DFT results

1. 0.25 ML O(hcp)/Ru(0001)-(2×2), surface Ru atom (bonded to O and 9 Ru, and to Ru of the adsorbate; 1.2 Å below the adsorbate-free surface's top heavy atom; one of 2 alike) beside reacted (benzene)(1,3-cyclohexadiene)ruthenium (split into C6H8Ru (on O and Ru) and C6H6 (with no bond to the surface)), coverage 0.99 per nm²: r2SCAN on r2SCAN+rVV10 geometries (remark: other products may be lower) ground-state Bader charge of Ru 0.13 e, Ru Bader charge (core-hole state, incl. hole charge) -0.19 e